1. tetragonal intermetallic MnFeAl4(1 0 1) surface (P4/mmm), film thickness 11.3 Å: GGA-PBEsol (remark: doubtful) density of states within about 0.2 eV of the Fermi level 0.600 states/eV per atom, spin polarisation near the Fermi level -17.43 %, largest spin moment on one atom 2.714 μB
2. intermetallic Sr3Zn2Sn4, slab model of the (110) surface, thickness ≈ 9 Å, indices referred to the ordered cell, Si substituted for the outermost Sn: LDA density of states within about 0.2 eV of the Fermi level 0.406 states/eV per atom
3. monoclinic As1 Pd2 Te1(0 1 0) surface (P2_1/c), film thickness 12.9 Å: AM05 density of states within about 0.2 eV of the Fermi level 0.505 states/eV per atom
4. monoclinic titanium vanadium nitride Ti3V2N4(1 1 0) surface (C2/m), film thickness 11.1 Å: HSE06 density of states within about 0.2 eV of the Fermi level 0.193 states/eV per atom
5. rhombohedral intermetallic Sc4Co2Au(0001) surface (R-3m), film thickness 21.3 Å: MS-B86bl density of states within about 0.2 eV of the Fermi level 0.575 states/eV per atom
6. hexagonal vanadium indium aluminum carbide V4InAlC2(11-20) surface (P-6m2), film thickness 5.9 Å: GGA-PBEsol density of states within about 0.2 eV of the Fermi level 0.661 states/eV per atom
7. In4Sn5 (C2/m), (010) surface, 9.6 Å film: r²SCAN (remark: doubtful) density of states within about 0.2 eV of the Fermi level 0.388 states/eV per atom
8. cubic intermetallic ScZrRuIr (F-43m): r2SCAN+SOC density of states within about 0.2 eV of the Fermi level 0.240 states/eV per atom